According to transition-state theory on r2SCAN+rVV10 with PBEsol's prefactor, one Cu adatom on Cu(100) with substitutional Mo at x = 0.25 in the first atomic layer (remark: not checked against measurements; the added element's arrangement is assumed; the prefactor is assumed, and may be tenfold off) has a per-path rate constant for adatom exchange with a surface atom at 25 °C of 0.0074 s⁻¹, a per-path rate constant for adatom exchange with a surface atom at 100 °C of 6.7 s⁻¹, a per-path rate constant for adatom exchange with a surface atom at 250 °C of 16000 s⁻¹ and a per-path rate constant for adatom exchange with a surface atom at 400 °C of 1.2e+06 s⁻¹.